Simulation summary

| formula | space group | method | remark | result |
|---|---|---|---|---|
| Ba2EuCaMg2 | I4/mmm | MACE-MPA-0 (machine-learned potential) | not the ground state | lowest optical phonon at the zone centre (negative if imaginary) 42.85 cm⁻¹ |
| orthorhombic TaNi2Al | Immm | optB86b-vdW | - | density of states within about 0.4 eV of the Fermi level 0.614 states/eV per atom |